Calculations on the (100) surface of CaMnGeO5 (C2/c) with r2SCAN+U yield a surface energy of 0.88 J/m2.
Calculations on SnLa6Ge2S14 (P3) with r²SCAN yield a formation energy of -1.81 eV/atom.
Calculations on substitutional P on the S site in AlAsS (Pbam) with the study of a defect (r2SCAN+rVV10, along one configuration coordinate) yield a room-temperature width of the acceptor's emission band of 0.21 eV and a defect's Huang-Rhys factor of 5.2.
Calculations on MoW3Sn4Ti6O32 (P1) with r²SCAN yield a volume of 11.4 Å³/atom.